First-principles data

One impact of a neutral 25 eV Kr atom on rearranged form of amorphous SiO2 with F (incident along the normal, on a line that passes 0.56 Å from F 1.4 Å below the top and 0.92 Å from Si 2.3 Å below the top, slab at 0 K, at the moment of the greatest force on the projectile) was studied in PBEsol on r2SCAN geometries (remark: not checked against measurements; one trajectory, not a mean; a learned potential made the glass), where its E$_{pot}$ relative to the resting slab plus the isolated projectile equals 5.41 eV.
the oxygen-vacancy–fluorine complex near the interface of a-Al$_{2}$O$_{3}$-capped β-Ga$_{2}$O$_{3}$($\bar{2}$01) (6.0 Å inside β-phase Ga$_{2}$O$_{3}$ from interface #1) was studied in DFT-r2SCAN (remark: one site in one model; not checked against measurements), where its energy released on binding a free F atom, with the defect in charge state +1 both before and after equals 6.54 eV, its binding energy (positive if bound) relative to a free F atom (Fermi level at the VBM of β-Ga2O3) equals 3.96 eV, its binding energy (positive if bound) relative to a free F atom (Fermi level at mid-gap of β-Ga2O3) equals 5.47 eV and its binding energy (positive if bound) relative to a free F atom (Fermi level at the CBM of β-Ga2O3) equals 5.50 eV.
Ta dissolved interstitially in a-SiCN:H with 39% H (charge state +3, E$_{F}$ at midgap, averaged over the lowest-energy site of each cell) was studied in r2SCAN+rVV10 on r2SCAN geometries (remark: not checked against measurements; the glass is a bond-switching model; an electronic state is unsure; the glass settled further in some cells), where its solution energy with bulk tantalum as the reference state equals 5.86 eV and its solution energy referenced to the isolated Ta atom equals -2.44 eV.
the NiSi(010) surface step SiFI3(ad) → SiI3(ad) + F(ad) (Ni/Si-terminated, cell edges b < a < c) was studied in harmonic transition-state theory on rev-vdW-DF2 (remark: this method missed its lab check on barriers; an adsorbate has partly split; it probably has a faster way to split; only an estimate, as no saddle converged; a reactant or product has no intact minimum), where its 300 °C reverse rate constant per site at unit coverages, log10(k/s⁻¹) equals 0.4.
A surface Ti atom (bonded to 5 N, and to W of the adsorbate; level with the adsorbate-free surface's top heavy atom) beside the adsorbed product of the step W(CO)6 → W(CO)5* + CO* on bare, unpassivated (100) TiN (θ = 0.86 nm⁻²) was studied in r2SCAN+rVV10 (remark: the program warned about the relaxation's electronic state; the product may have lower forms), where its min. Ti-N bond distance equals 2.10 angstrom, its longest Ti–N bond equals 2.13 angstrom and its surface–adsorbate Ti–W bond length equals 3.21 angstrom.
Within r2SCAN+rVV10, the band of the bend of OH bonded to Al and In (the lower in wavenumber of 2 such; 2 modes per cell) at the reacting site after the step O-H* + AlMe3 → O-AlMe2* + CH4 on amorphous InGaZnO4 with 6.9 OH per nm² (1.2 nm² cell) (remark: not checked against measurements; one small patch, and a learned potential made the glass; the product may have lower forms; less sure, as it couples to atoms that were held) is found to have an integrated IR absorption intensity per cell, polarised along the surface normal of 3.3 km/mol.
Within binary-encounter-Bethe (BEB) theory on G0W0 levels//ωB97X-D3(BJ), gaseous Ru(C2H4)(CO)3 (name: tricarbonyl(ethylene)ruthenium) (remark: not checked against measurements) is found to have a total electron-impact ionization cross section at 50 eV of 19.3 Å², a total electron-impact ionization cross section at 70 eV of 20.8 Å², a total electron-impact ionization cross section at 100 eV of 20.7 Å², a total electron-impact ionization cross section at 200 eV of 17.1 Å², a total electron-impact ionization cross section at 500 eV of 10.4 Å² and a total electron-impact ionization cross section at 1000 eV of 6.38 Å².
Within PBE0-D3(BJ)/SMD//B3LYP-D4, H2O-mediated scission of the Si-N bond in SiF$_{2}$-NH of the SiF$_{2}$NH(SiH$_{2}$NH)$_{3}$ ring (Si3N4 cluster model) in aqueous solution (+3 explicit H2O, pure H2O, associative) (remark: this method missed its lab check) is found to have a free energy of adduct intermediate IM3 with respect to the isolated reactants at 25 °C of 6.0 kJ mol⁻¹, a Gibbs free energy of the fourth transition state (Si-N bond cleavage) relative to the separated reactants at 25 °C of 19.6 kJ mol⁻¹ and a Gibbs energy ΔG of the post-reactive complex relative to the reactants at infinite separation (25 °C) of -20.7 kJ mol⁻¹.
Within HISS, antisite gallium on the phosphorus sublattice ($\mathrm{Ga_{P}}$) in cubic GaP (total magnetization (μB): 3 for q = +1, 2 for q = 0) (remark: the spin is unsure; such values missed their lab check) is found to have a luminescence band width at 0 K for capture of an electron by the defect with charge +1 of 0.22 eV and a luminescence band width at 0 K for capture of a hole by the defect with charge 0 of 0.20 eV.
Within PBEsol on rescaled r2SCAN geometries, a freestanding 0.46 nm (100) film of cubic Nb$_{3}$Al (Pm$\bar{3}$n) (3-layer slab, Al/Nb-terminated on both sides) (remark: functionals differ widely on its moments) is found to have a maximum atomic magnetic moment of 0.14 Bohr magnetons, a minimum local magnetic moment (negative if antiparallel to the largest) of -0.04 Bohr magnetons and a net total of the atom-resolved magnetic moments (7-atom cell) of 0.52 Bohr magnetons.
Within HSE06 ΔSCF on r2SCAN+rVV10 geometries, a surface O atom (bonded to Ti, and to Ti of the adsorbate; accepting an H bond from O; 0.1 Å above the adsorbate-free surface's top heavy atom) beside the adsorbed product of the step O-Ti(NMe2)3* + O3 → O-Ti(NMe2)2(NMeCH2-OOOH)* (earlier: Ti(NMe2)4 binds at O-H and loses NMe2 as HNMe2) on hydroxylated anatase TiO$_{2}$(001) at a terminal OH coverage of 4.7 nm⁻² (θ = 0.78 nm⁻²) (remark: its lab check passed, but had no case like this; the real surface's full reconstruction is left out; the product may have lower forms) is found to have an O 1s core-level binding energy (CLBE, from the surface's pre-adsorption vacuum level, aligned to one measured peak) of 535.64 eV and an O 1s core-level shift with respect to the substrate line of -0.12 eV.
Within HSE06 (partly with r2SCAN force constants) + T-matrix and Boltzmann transport, the iron interstitial ($\mathrm{Fe_{i}}$) in wurtzite GaN (orientation-averaged, defect charge +3, spin moment 5 μ$_{B}$, concentration 1·10²⁰ cm⁻³, neglecting scattering by free electrons and holes) (remark: the same calculation in r2SCAN missed its lab check on dopants that give free carriers; the defect's scattering is probably a little low; leaves out scattering by the defect's spin or reorientation) is found to have a relative lowering of the 300 K lattice thermal conductivity of 60 % and a 300 K thermal resistivity rise due to defects of 6.2 m K/kW.